Crystal & Space group & System & Theory & Linear thermal expansion at 300 K in dynamics under a universal potential [10⁻⁶/K] \\
\hline
La3Se4 & I-43d, no. 220 & temperature: 1200 & PET-MAD, by classical dynamics at 300 K & 15.4 \\